Simulation summary

formula & space group & method & remark & highest zone-center phonon frequency [cm-1] \\
\hline
RhCo4 & I4/m & PET-OMat-S (machine-learned potential) & without LO-TO splitting & 225 \\
BiSbSeTe2 & R3m, rhombohedral & SevenNet-l3i5+D3(BJ) (machine-learned potential) & without LO-TO splitting & 167 \\